Calculated properties

Crystal, Symmetry, System, Method, Remark, Substitution energy [eV]
hexagonal Al3RhTa2, P63/mmc, "vanadium at the Ta position, 1-in-12 replacement", r²SCAN+SOC, doubtful: it includes the strain energy of another functional's geometry, 0.70
Hf3Zr3AuSb2, P31m, "As substituting for Sb, 1 in 6", r2SCAN, -, -0.56
BeTe, P42/mnm, "S substituting for Te, 1 in 16", SCAN, doubtful: it includes the strain energy of another functional's geometry, -1.15
rock-salt indium(III) phosphide, Fm-3m, "Pt_In center, 1-in-16 replacement", r²SCAN+rVV10, doubtful: it includes the strain energy of another functional's geometry, -0.67
monoclinic Al4In4P7As, Pm, "Ge_In center (site 3 of 4), 1-in-8 replacement", MACE-MPA-0 (machine-learned potential), -, 0.71
triclinic Zr3Sc2CaN6, P-1, "Bi_Zr center (site 2 of 2), 1-in-9 replacement", LDA, doubtful: it includes the strain energy of another functional's geometry, 6.92
triclinic Nb2ZrHfN4, P-1, "S_N center (next to 1 Hf, 3 Nb and 2 Zr), 1-in-16 replacement", r2SCAN, doubtful, 2.08
rhombohedral CuPtBa2, R3m, "Zr_Ba center (site 1 of 2), 1-in-14 replacement", r²SCAN+SOC, doubtful: it includes the strain energy of another functional's geometry, 1.03
Ba2NiOsO6, Fm-3m, "Rb substituting for Ba, 1 in 8", PBEsol, -, 3.24
tetragonal HgBeGeSe4, I-4, "In_Ge center, 1-in-5 replacement", r2SCAN, -, 0.24
monoclinic AlGaBN3, P21, "Si_B center, 1-in-6 replacement", HSE06, doubtful: it includes the strain energy of another functional's geometry, 2.59
L12 Rh3Ti, -, "Sr_Rh center, 1-in-24 replacement", PBEsol, -, 3.54